Q: What does PET-OMAD-S (machine-learned potential) give for Ti6ZnAl intermetallic (Pm-3)?
A: The formation energy is -0.18 eV/atom.

Q: What does r2SCAN+rVV10 give for BaSrAu4 (Immm)?
A: The formation energy is -0.75 eV/atom.

Q: What does BEEF-vdW give for SrHgCu2As2 (P-3m1)?
A: The formation energy is -0.25 eV/atom.

Q: What does HSE give for mercury cadmium tin antimonide (HgCdSn2Sb4) (I-4)?
A: The formation energy is -0.06 eV/atom.

Q: What does GGA-PBEsol give for barium strontium cadmium nitride (BaSrCd4N4) (C2/m) (remark: doubtful: it relaxed to a cell whose proportions differ from the given one's by over 8%)?
A: The formation energy is -0.03 eV/atom.

Q: What does HSE give for indium gallium aluminum nitride (InGa3Al2N6) (Cm)?
A: The formation energy is -0.71 eV/atom.

Task: estimate the r²SCAN result for francium zinc arsenide (Fr4ZnAs2) (R-3m).
Answer: formation energy -0.53 eV/atom

Task: estimate the r²SCAN result for zirconium rhodium phosphide (ZrRhP) (F-43m).
Answer: formation energy -1.19 eV/atom

Task: estimate the HSE result for Tl2ZnGeS4 (I-42m).
Answer: formation energy -0.54 eV/atom

Q: What does HSE give for CaTl2GeSe4 (I-42m)?
A: The formation energy is -0.82 eV/atom.

Q: What does GGA-PBEsol give for Ba2CoO3 (Immm)?
A: The formation energy is -2.08 eV/atom.

Q: What does r²SCAN give for barium cadmium tin oxide (BaCd3Sn2O8) (Pm)?
A: The formation energy is -1.75 eV/atom.

Task: estimate the SOGGA result for MgCd3S2Se2 (R-3m).
Answer: formation energy -0.69 eV/atom

Task: estimate the PET-OMAD-S (machine-learned potential) result for hafnium titanium carbide (HfTiC2) (Pmmn).
Answer: formation energy -0.92 eV/atom

Task: estimate the r2SCAN+rVV10 result for CrTi2SiC4 (P3m1).
Answer: formation energy -0.12 eV/atom

Q: What does r²SCAN give for Y3Te2Se (P-3m1)?
A: The formation energy is -1.69 eV/atom.